First-principles data

Calculations on the band of the skeletal bend at C bonded to three C and Ru (mixed with the symmetric Ru-C stretch of C bonded to three C and Ru; C-C stretch of CH3 bonded to C; the 2nd highest in wavenumber of 4 such; one mode per cell) at the reacting site after the step O-H* + Ru(EtCp)(dmpd) → O-Ru(dmpd)* + EtCpH (dmpd = 2,4-dimethylpentadienyl) on SiO<sub>2</sub>(101) (α-cristobalite, 4.9 single silanols/nm²) (cell covering 1.6 square nanometres) with DFT (PBEsol) (remark: such values missed their lab check in r2SCAN+rVV10; the product may have lower forms) yield a harmonic normal-mode frequency of 600 cm^-1. With HSE06 + one-dimensional multiphonon theory, we obtain for the B<sub>C</sub>-Mg<sub>Si</sub> associate in 4H-carborundum (on the quasi-cubic site of C and the quasi-cubic site of Si, net spin 1 μB at charge +2 and 2 μB at charge +1) (remark: it has rearranged away from the named sites; one charge is never the lowest (negative U); the same atoms are lower as another defect; from an extrapolated curve; other routes probably dominate; such values missed their lab check badly, and real capture can be far faster) a σ<sub>p</sub> (direct multiphonon, 150 K, q = +1) of 2.9e-24 cm², a σ<sub>p</sub> (direct multiphonon, 450 K, q = +1) of 3.4e-22 cm², a nonradiative hole capture coefficient at 300 K, direct multiphonon emission, for a centre initially in charge state +1 of 4.2e-16 cm³/s and an E<sub>a</sub> of the hole-capture cross-section σ<sub>p</sub>(T) around 300 K (initial charge state q = +1) of 0.12 eV.